Formula & Space group & Functional & Remark & Result \\
\hline
hexagonal LaTeF & P6_3/mmc & r2SCAN & - & direction-averaged hole mass mh (harmonic mean) 0.445 m_0 \\
cubic MgHfF6 & Fm-3m & GLLB-SC & doubtful & direction-averaged hole mass mh (harmonic mean) 4.508 m_0 \\
rhombohedral Rb2LuGaCl6 & R-3 & optB88-vdW & doubtful & direction-averaged hole mass mh (harmonic mean) 0.929 m_0 \\
rhombohedral CaAsS3 & R-3 & SG4 & - & direction-averaged hole mass mh (harmonic mean) 1.804 m_0 \\
monoclinic ZnTa2O6 & C2/m & r2SCAN & doubtful & direction-averaged hole mass mh (harmonic mean) 1.886 m_0 \\
trigonal MgZn5Se6 & P3m1 & r2SCAN & - & direction-averaged hole mass mh (harmonic mean) 0.384 m_0 \\
rhombohedral SrHfF6 & R-3m & PBEsol & doubtful & direction-averaged hole mass mh (harmonic mean) 2.920 m_0 \\
rhombohedral Mg4ZnO5 & R-3m & PBEsol & - & direction-averaged hole mass mh (harmonic mean) 1.172 m_0; polycrystalline shear modulus in the Voigt-Reuss-Hill approximation 107.9 GPa; polycrystalline Young's modulus (Hill) 265.9 GPa; C11 327.7 GPa; C12 90.10 GPa \\
Cs2ZnO2 & Ibam & r2SCAN & doubtful & direction-averaged hole mass mh (harmonic mean) 3.026 m_0 \\
monoclinic CuNb3O8 & C2/c & PBEsol & - & direction-averaged hole mass mh (harmonic mean) 2.226 m_0; polycrystalline shear modulus in the Voigt-Reuss-Hill approximation 49.28 GPa; polycrystalline Young's modulus (Hill) 132.6 GPa; ν (Hill average) 0.346; isotropic aggregate VP 6.053 km/s \\
rhombohedral Sb2S2Te & R3m & optB86b-vdW & - & direction-averaged hole mass mh (harmonic mean) 0.318 m_0 \\
tetragonal ZnBAlS4 & I-4 & r2SCAN & - & direction-averaged hole mass mh (harmonic mean) 1.186 m_0 \\